Simulation summary

When Rb3V2O2F7 in C2/c is calculated with DFT (r2SCAN), the largest spin moment on one atom is 1.050 μB.
We ran DFT (r2SCAN) on NaSr2SiI in P4mm (+2% strain along [001], no Poisson relaxation) and found that its energy relative to the unstrained cell is 0.947 meV/atom and its uniaxial stress, positive in tension is 0.468 GPa.
We ran DFT (PBEsol) on NaLiCrO4 (sodium lithium chromium oxide) in Cmcm (+6.75% shear, axes [001] and [100]) and found that its mean distance to the nearest neighbour is 1.784 Å, its shortest distance from Li to its first shell of neighbours is 1.976 Å and its longest distance from Li to its first shell of neighbours is 2.055 Å.
When Pb2SbVO6 in P4/mmm is calculated with PET-OMat-S (machine-learned potential) (remark: without LO-TO splitting), the top optical phonon is 649 cm-1.
We ran DFT (PBEsol) on a sheet of In8Te2Se5S (uniaxial ΔL/L0 = -1.5% along the in-plane direction orthogonal to a shortest lattice vector) and found that its hole mass (harmonic mean over directions) is 0.273 m_e, its energy relative to the unstrained cell is 1.226 meV/atom and its uniaxial stress, positive in tension is -0.723 N/m.
We ran DFT (r2SCAN) on LiPN2 in I-42d (under biaxial strain of -1% in the (001) plane) and found that its mean electron mass is 0.44 m_e.
We ran PET-MAD-S 1.6 (machine-learned potential) on the Li-Mg-Sn compound LiMg2Sn in Cm (+4.5% shear, axes [100] and [010]) (remark: doubtful: it relaxed to a cell whose proportions differ from the given one's by over 8%) and found that its energy relative to the unstrained cell is 1.712 meV/atom and its shear stress is 0.566 GPa.
We ran DFT (PBE) on In3Cu5O4 (indium copper oxide) in Pm (under 1.5 GPa) (remark: doubtful: the gap is so narrow that the bands may be crossed or inverted) and found that its theoretical band gap is 0.10 eV.